Computed values

At the r2SCAN meta-GGA level, Ca3Mg7Cu4 (C2/m) shows a CIE 1976 lightness of 93, a color coordinate a* of -2, a colour coordinate b* of 8 and a C* (CIELAB color) of 8.
According to r2SCAN meta-GGA, MnCu5 (Cmmm) has a CIE 1976 lightness of 78, a color coordinate a* of 4, a colour coordinate b* of -1 and a C* (CIELAB color) of 5.
At the r2SCAN meta-GGA level, Ir2PtZn6 (P6/mmm) shows a CIE 1976 lightness of 78, a color coordinate a* of -1, a colour coordinate b* of 7 and a C* (CIELAB color) of 7.
According to r2SCAN meta-GGA, ScRuIrGa (F-43m) has a CIE 1976 lightness of 75, a color coordinate a* of -5, a colour coordinate b* of 15 and a C* (CIELAB color) of 16.
According to r2SCAN meta-GGA, CaMg3Cu2 (P6/mmm) has a CIE 1976 lightness of 91, a color coordinate a* of -1, a colour coordinate b* of 8 and a C* (CIELAB color) of 8.
At the r2SCAN meta-GGA level, BaRh2Ga3 (Cmcm) shows a CIE 1976 lightness of 78, a color coordinate a* of 0.00, a colour coordinate b* of 6 and a C* (CIELAB color) of 6.
At the r2SCAN meta-GGA level, IrPtGa4 (I41/amd) shows a CIE 1976 lightness of 85, a color coordinate a* of 7, a colour coordinate b* of 25 and a C* (CIELAB color) of 25.
According to r2SCAN meta-GGA, LaRh3Sn2 (Imma) has a CIE 1976 lightness of 76, a color coordinate a* of 5, a colour coordinate b* of 8 and a C* (CIELAB color) of 9.
At the r2SCAN meta-GGA level, Ti6GaC4 (Cmcm) shows a CIE 1976 lightness of 75, a color coordinate a* of 1, a colour coordinate b* of 0.00 and a C* (CIELAB color) of 1.
At the r2SCAN meta-GGA level, PdRhTe3 (Cmc21) shows a CIE 1976 lightness of 76, a color coordinate a* of -2, a colour coordinate b* of 0.00 and a C* (CIELAB color) of 2.
According to r2SCAN meta-GGA, NbFeCo (Imma) has a CIE 1976 lightness of 82, a color coordinate a* of 0.00, a colour coordinate b* of 2 and a C* (CIELAB color) of 2.
At the r2SCAN meta-GGA level, ZrRhPdSn (F-43m) shows a CIE 1976 lightness of 74, a color coordinate a* of -3, a colour coordinate b* of 1 and a C* (CIELAB color) of 3.
According to r2SCAN meta-GGA, V5MoAl2 (P-4m2) has a CIE 1976 lightness of 82, a color coordinate a* of 1, a colour coordinate b* of 2 and a C* (CIELAB color) of 3.
According to r2SCAN meta-GGA, HfZrNi (Fddd) has a CIE 1976 lightness of 82, a color coordinate a* of -2, a colour coordinate b* of 5 and a C* (CIELAB color) of 5.
At the r2SCAN meta-GGA level, YPtIn2 (Cmcm) shows a CIE 1976 lightness of 78, a color coordinate a* of 2, a colour coordinate b* of 2 and a C* (CIELAB color) of 2.
According to r2SCAN meta-GGA, Li2CdGe (Fm-3m) has a CIE 1976 lightness of 88, a color coordinate a* of -5, a colour coordinate b* of -3 and a C* (CIELAB color) of 6.
According to r2SCAN meta-GGA, HfNiRhCu (Pmmm) has a CIE 1976 lightness of 83, a color coordinate a* of -1, a colour coordinate b* of 1 and a C* (CIELAB color) of 1.
According to r2SCAN meta-GGA, B2 HfRh has a CIE 1976 lightness of 65, a color coordinate a* of 24, a colour coordinate b* of 7 and a C* (CIELAB color) of 25.
At the r2SCAN meta-GGA level, Y2Co3Ga (P63/mmc) shows a CIE 1976 lightness of 79, a color coordinate a* of 4, a colour coordinate b* of 0.00 and a C* (CIELAB color) of 4.
According to r2SCAN meta-GGA, Hf6AuSn (Pm-3) has a CIE 1976 lightness of 84, a color coordinate a* of 0.00, a colour coordinate b* of 7 and a C* (CIELAB color) of 7.
According to r2SCAN meta-GGA, La2Sc2O (P4/mmm) has a CIE 1976 lightness of 79, a color coordinate a* of 4, a colour coordinate b* of 1 and a C* (CIELAB color) of 4.
At the r2SCAN meta-GGA level, La3Y (Cmmm) shows a CIE 1976 lightness of 87, a color coordinate a* of -1, a colour coordinate b* of 1 and a C* (CIELAB color) of 1.
According to r2SCAN meta-GGA, La2CoCuZn (P21/m) has a CIE 1976 lightness of 83, a color coordinate a* of -2, a colour coordinate b* of 4 and a C* (CIELAB color) of 5.
At the r2SCAN meta-GGA level, Y4Ag2AuAl (R-3m) shows a CIE 1976 lightness of 72, a color coordinate a* of 0.00, a colour coordinate b* of 4 and a C* (CIELAB color) of 4.
At the r2SCAN meta-GGA level, Mn2BiTe (P-6m2) shows a CIE 1976 lightness of 79, a color coordinate a* of -1, a colour coordinate b* of 8 and a C* (CIELAB color) of 8.
At the r2SCAN meta-GGA level, Sc2Mg2CuAuZn2 (P-4m2) shows a CIE 1976 lightness of 72, a color coordinate a* of 8, a colour coordinate b* of 11 and a C* (CIELAB color) of 13.
According to r2SCAN meta-GGA, LaCuSi (P-6m2) has a CIE 1976 lightness of 71, a color coordinate a* of 3, a colour coordinate b* of -1 and a C* (CIELAB color) of 4.
According to r2SCAN meta-GGA, Sr2IrCu3Ge4 (P-4m2) has a CIE 1976 lightness of 80, a color coordinate a* of 3, a colour coordinate b* of 19 and a C* (CIELAB color) of 19.
At the r2SCAN meta-GGA level, TbPdAl (P-62m) shows a CIE 1976 lightness of 75, a color coordinate a* of 3, a colour coordinate b* of 1 and a C* (CIELAB color) of 3.
At the r2SCAN meta-GGA level, Rb2AgPdF6 (Fm-3m) shows a CIE 1976 lightness of 56, a color coordinate a* of -23, a colour coordinate b* of -13 and a C* (CIELAB color) of 27.
At the r2SCAN meta-GGA level, Ba2Pd2Zn (Immm) shows a CIE 1976 lightness of 73, a color coordinate a* of -3, a colour coordinate b* of 6 and a C* (CIELAB color) of 7.
At the r2SCAN+rVV10 level, AuZrTe2 (Amm2) shows a CIE 1976 lightness of 70, a color coordinate a* of 0.00, a colour coordinate b* of -2 and a C* (CIELAB color) of 2.